Simulation summary

With PET-OMAD-S (machine-learned potential), we obtain for Mg3As2 (C2/m) a bulk elastic modulus of 54 GPa.
Calculations on tetragonal Al3Cu (I4/mmm) with PET-OMAD-S (machine-learned potential) yield a volume per atom of 14.8 Å³ per atom.